First-principles data

compound & symmetry & case & measured & functional & remark & ionisation energy [eV] \\
\hline
ZnMgTe2 (11-20) surface & P3m1 & 13.4 Å thick film & - & PBE0@PBE & - & 6.40 \\
GeTiO3 & - & Al substituting for Ge in a sheet, 1 in 6 & - & HSE03 & doubtful & 4.50 \\
MgO (magnesium oxide) & - & (001)-oriented surface, 8.5 Å thick film & MgO (Fm-3m): ionisation energy = 9.1 eV (UPS) & PBE+D4 & - & 5.19 \\
BiNaSSe (11-20) surface & R3m & 6.1 Å thick film & - & DFT-PBEsol & - & 4.67 \\
Al2GeSiO7 (010) surface & Cm & 11.8 Å thick film & - & HSE06@PBE & - & 8.50 \\
Cd3SeTe2 (100) surface & Imm2 & 4.5 Å thick film & - & DFT-PBEsol & - & 5.48 \\
CuPt-ordered In2SbAs (11-20) surface & - & 6.7 Å thick film & - & WC & - & 4.68 \\
GaIn2AsSb2 (010) surface & Imm2 & 6.7 Å thick film & - & DFT-r2SCAN & - & 4.77 \\